Computed values

Task: estimate the HSE06 hybrid DFT result for tetragonal AgAuIn4 [#97].
Answer: ΔH_mix relative to AgIn2 (I4/mcm) and AuIn2 (I4/mcm) -5.672 meV per atom